Computed values

- polar orthorhombic hafnia [Pca21], Ti–vacancy defect pair (TiHf–VHf): DFT-HSE06 (remark: Ti_Hf–v_Hf(-5) may not be converged; Ti_Hf–v_Hf can rearrange into a lower defect; v_Hf(-4) may not be converged; v_Hf can rearrange into a lower defect) pairing energy ((Ti_Hf–V_Hf)^5- from Ti_Hf^1- + V_Hf^4-, isolated defects minus complex) -0.40 eV